Q: What does HSE give for Sn-on-Ga substitutional defect near the amorphous HfO$_2$/amorphous InGa$_3$Zn$_2$O$_8$ heterointerface (a-InGa$_3$Zn$_2$O$_8$ side, 0.4 Å from interface 2, site with 4 O nearest neighbors) (remark: one site in one model)?
A: The integrated spin density in charge state -1 is 0.00 μ_B, the nearest-neighbor distance of the Sn atom, to O, charge state -1 is 2.150 angstrom and the IAO charge of the Sn atom, charge state -1 is 1.04 e.

Q: What does HSE give for an N dangling bond plus added F (two Si back-bonds) near the Si$_3$N$_4$/GaN polar-face interfaces (Si$_3$N$_4$/GaN interface #1 (Ga-polar, (0001)), 5.4 Å on the amorphous Si$_3$N$_4$ side) (remark: one site in one model)?
A: The integrated spin density in charge state 0 is 0.00 μ_B, the nearest-neighbor distance of the F atom, to N, charge state 0 is 1.421 angstrom and the IAO charge of the F atom, charge state 0 is -0.23 e.

Q: What does HSE give for a Si dangling bond (backed by two Si and one Ge, a centre of the Pb family) with B in place of the Si near the interface of SiO$_2$ on strained Si$_{0.75}$Ge$_{0.25}$(001), lattice-matched in-plane to Si (located in Si$_{0.75}$Ge$_{0.25}$, interface 1 at a distance of 0.9 Å) (remark: one site in one model)?
A: The integrated spin density in charge state -1 is 1 μ_B, the nearest-neighbor distance of the B atom, to Si, charge state -1 is 1.940 angstrom, the IAO charge of the B atom, charge state -1 is -0.78 e and the Hirshfeld spin moment of the B atom carrying the most spin, charge state -1 is 0.46 μ_B.

Task: estimate the HSE result for V_Si near the interface of HfO$_2$ over SiO$_2$ on Si(001) (on the Si side, 4.4 Å from interface 1 (SiO$_2$ on the top (001) face of Si), site with 4 Si nearest neighbors) (remark: one site in one model).
Answer: integrated spin density in charge state +1 1 μ_B, minimum Si–Si distance across the vacancy (q = +1) 2.96 angstrom and Hirshfeld spin moment of the Si atom carrying the most spin, charge state +1 0.47 μ_B